compound	space group	theory	result
monoclinic intermetallic TaPd₃Au	C2/m, No. 12	r²SCAN	mean atoms-in-molecules (AIM) charge on Ta 1.65 e; mean atoms-in-molecules (AIM) charge on Pd -0.38 e; mean atoms-in-molecules (AIM) charge on Au -0.51 e
tetragonal Ag₂AsLiSe₄	I4̄, No. 82	r²SCAN+rVV10	mean atoms-in-molecules (AIM) charge on Li 0.87 e; mean atoms-in-molecules (AIM) charge on Ag 0.34 e; mean atoms-in-molecules (AIM) charge on As 0.68 e; mean atoms-in-molecules (AIM) charge on Se -0.56 e
MnSiF6·6H2O	P-3	r²SCAN+U+rVV10	mean atoms-in-molecules (AIM) charge on Mn 1.63 e; mean atoms-in-molecules (AIM) charge on H 0.64 e; mean atoms-in-molecules (AIM) charge on Si 3.41 e; mean atoms-in-molecules (AIM) charge on O -1.26 e; mean atoms-in-molecules (AIM) charge on F -0.86 e
orthorhombic PaPo₄Tl₃	Cmmm, No. 65	r²SCAN+rVV10	mean atoms-in-molecules (AIM) charge on Pa 1.71 e; mean atoms-in-molecules (AIM) charge on Tl 0.38 e; mean atoms-in-molecules (AIM) charge on Po -0.72 e
YbAlB4	Pbam	r²SCAN	mean atoms-in-molecules (AIM) charge on Yb 1.48 e; mean atoms-in-molecules (AIM) charge on Al 2.24 e; mean atoms-in-molecules (AIM) charge on B -0.93 e
orthorhombic intermetallic Y₂HfIr₂In₃	Amm2, No. 38	r²SCAN	mean atoms-in-molecules (AIM) charge on Y 1.65 e; mean atoms-in-molecules (AIM) charge on Hf 1.65 e; mean atoms-in-molecules (AIM) charge on Ir -1.91 e; mean atoms-in-molecules (AIM) charge on In -0.38 e
tetragonal intermetallic Mg₂Pd₅Ag	I4/mmm, No. 139	r²SCAN	mean atoms-in-molecules (AIM) charge on Mg 1.62 e; mean atoms-in-molecules (AIM) charge on Pd -0.60 e; mean atoms-in-molecules (AIM) charge on Ag -0.24 e
monoclinic Sr₂FeMoO₆ (SFMO)	C2/m, No. 12	r²SCAN+U	mean atoms-in-molecules (AIM) charge on Sr 1.63 e; mean atoms-in-molecules (AIM) charge on Fe 1.90 e; mean atoms-in-molecules (AIM) charge on Mo 2.65 e; mean atoms-in-molecules (AIM) charge on O -1.30 e
Fe3Ni	P2/m	r²SCAN	mean atoms-in-molecules (AIM) charge on Fe 0.12 e; mean atoms-in-molecules (AIM) charge on Ni -0.35 e
orthorhombic ScRuSi₂ (scandium ruthenium silicide)	Pnma, No. 62	r²SCAN	mean atoms-in-molecules (AIM) charge on Sc 1.57 e; mean atoms-in-molecules (AIM) charge on Ru -1.20 e; mean atoms-in-molecules (AIM) charge on Si -0.18 e
orthorhombic CaRhGe₂ (calcium rhodium germanide)	Immm, No. 71	r²SCAN	mean atoms-in-molecules (AIM) charge on Ca 1.40 e; mean atoms-in-molecules (AIM) charge on Rh -0.93 e; mean atoms-in-molecules (AIM) charge on Ge -0.24 e
cubic LaRh₃B (lanthanum rhodium boride)	Pm3̄m, No. 221	r²SCAN	mean atoms-in-molecules (AIM) charge on La 1.49 e; mean atoms-in-molecules (AIM) charge on Rh -0.45 e; mean atoms-in-molecules (AIM) charge on B -0.13 e
PuRhIrGe2	I-4m2	r²SCAN	mean atoms-in-molecules (AIM) charge on Pu 1.46 e; mean atoms-in-molecules (AIM) charge on Rh -0.55 e; mean atoms-in-molecules (AIM) charge on Ir -0.94 e; mean atoms-in-molecules (AIM) charge on Ge 0.02 e
Mn3Pd5	P4/mmm	r²SCAN	mean atoms-in-molecules (AIM) charge on Mn 0.83 e; mean atoms-in-molecules (AIM) charge on Pd -0.50 e
Ca2ScZrSb4	P2/m	r²SCAN+rVV10	mean atoms-in-molecules (AIM) charge on Ca 1.40 e; mean atoms-in-molecules (AIM) charge on Sc 1.58 e; mean atoms-in-molecules (AIM) charge on Zr 1.62 e; mean atoms-in-molecules (AIM) charge on Sb -1.50 e
monoclinic intermetallic La₂YAg₂	P2₁/m, No. 11	r²SCAN	mean atoms-in-molecules (AIM) charge on La 0.64 e; mean atoms-in-molecules (AIM) charge on Y 1.38 e; mean atoms-in-molecules (AIM) charge on Ag -1.33 e
monoclinic Ti₄CoNiP₂ (titanium cobalt nickel phosphide)	Pm, No. 6	r²SCAN	mean atoms-in-molecules (AIM) charge on Ti 1.40 e; mean atoms-in-molecules (AIM) charge on Co -1.26 e; mean atoms-in-molecules (AIM) charge on Ni -1.21 e; mean atoms-in-molecules (AIM) charge on P -1.56 e
orthorhombic C₄H₅NO₂S₂	P2₁2₁2₁, No. 19	r²SCAN+rVV10	mean atoms-in-molecules (AIM) charge on C 0.53 e; mean atoms-in-molecules (AIM) charge on H 0.28 e; mean atoms-in-molecules (AIM) charge on O -1.22 e; mean atoms-in-molecules (AIM) charge on N -1.26 e; mean atoms-in-molecules (AIM) charge on S 0.10 e
SrCu3Sn2	C2/m	r²SCAN	mean atoms-in-molecules (AIM) charge on Sr 1.38 e; mean atoms-in-molecules (AIM) charge on Cu -0.24 e; mean atoms-in-molecules (AIM) charge on Sn -0.33 e
tetragonal intermetallic Pt₉ZnGa₂	P4/mmm, No. 123	r²SCAN	mean atoms-in-molecules (AIM) charge on Pt -0.31 e; mean atoms-in-molecules (AIM) charge on Zn 0.81 e; mean atoms-in-molecules (AIM) charge on Ga 1.00 e
monoclinic intermetallic Sc₃Pd₂Al₄	C2/m, No. 12	r²SCAN	mean atoms-in-molecules (AIM) charge on Sc 1.49 e; mean atoms-in-molecules (AIM) charge on Pd -2.69 e; mean atoms-in-molecules (AIM) charge on Al 0.23 e
tetragonal intermetallic HfTiMnRh	P4mm, No. 99	r²SCAN	mean atoms-in-molecules (AIM) charge on Hf 1.34 e; mean atoms-in-molecules (AIM) charge on Ti 1.31 e; mean atoms-in-molecules (AIM) charge on Mn -1.14 e; mean atoms-in-molecules (AIM) charge on Rh -1.51 e
rhombohedral intermetallic Zn₆Ga₁₂Sn	R3̄m, No. 166	r²SCAN	mean atoms-in-molecules (AIM) charge on Zn 0.05 e; mean atoms-in-molecules (AIM) charge on Ga -0.02 e; mean atoms-in-molecules (AIM) charge on Sn -0.06 e
trigonal Ba₃Al₂PuO₈ (barium aluminum plutonium oxide)	P3̄m1, No. 164	r²SCAN+U	mean atoms-in-molecules (AIM) charge on Ba 1.57 e; mean atoms-in-molecules (AIM) charge on Al 2.54 e; mean atoms-in-molecules (AIM) charge on Pu 2.44 e; mean atoms-in-molecules (AIM) charge on O -1.53 e
RbK3(SO4)2	P-3m1	r²SCAN	mean atoms-in-molecules (AIM) charge on Rb 0.89 e; mean atoms-in-molecules (AIM) charge on K 0.89 e; mean atoms-in-molecules (AIM) charge on S 4.06 e; mean atoms-in-molecules (AIM) charge on O -1.46 e
monoclinic KTl₂UCl₆ (potassium thallium uranium chloride)	C2/m, No. 12	r²SCAN+U	mean atoms-in-molecules (AIM) charge on K 0.87 e; mean atoms-in-molecules (AIM) charge on Tl 0.78 e; mean atoms-in-molecules (AIM) charge on U 2.13 e; mean atoms-in-molecules (AIM) charge on Cl -0.76 e
monoclinic AsHg₃O₄	P2₁/c, No. 14	r²SCAN	mean atoms-in-molecules (AIM) charge on Hg 0.63 e; mean atoms-in-molecules (AIM) charge on As 2.79 e; mean atoms-in-molecules (AIM) charge on O -1.17 e
hexagonal B₁₂Ga₃IK₃S₁₂Sm	P6₃22, No. 182	r²SCAN	mean atoms-in-molecules (AIM) charge on K 0.87 e; mean atoms-in-molecules (AIM) charge on Sm 2.04 e; mean atoms-in-molecules (AIM) charge on Ga 1.32 e; mean atoms-in-molecules (AIM) charge on B 0.47 e; mean atoms-in-molecules (AIM) charge on S -1.12 e; mean atoms-in-molecules (AIM) charge on I -0.85 e
Li(O2)4	P2/m	r²SCAN+rVV10	mean atoms-in-molecules (AIM) charge on Li 0.91 e; mean atoms-in-molecules (AIM) charge on O -0.11 e
trigonal ScHf₂N₃ (scandium hafnium nitride)	P3̄m1, No. 164	r²SCAN	mean atoms-in-molecules (AIM) charge on Sc 1.78 e; mean atoms-in-molecules (AIM) charge on Hf 2.09 e; mean atoms-in-molecules (AIM) charge on N -1.99 e
rhombohedral intermetallic WPd₄	R3̄m, No. 166	r²SCAN	mean atoms-in-molecules (AIM) charge on W 0.59 e; mean atoms-in-molecules (AIM) charge on Pd -0.15 e
orthorhombic SrTe₃ (strontium telluride)	Pnma, No. 62	r²SCAN+rVV10	mean atoms-in-molecules (AIM) charge on Sr 1.47 e; mean atoms-in-molecules (AIM) charge on Te -0.49 e